SrPbHfTiO6 (space group Pmmm) was studied in GGA-PBEsol (remark: doubtful: the cell and its end members may not have kept one structure), where its enthalpy of mixing ΔH_mix from the P4/mmm end members Sr2HfTiO6 and Pb2HfTiO6 equals -0.750 meV per atom.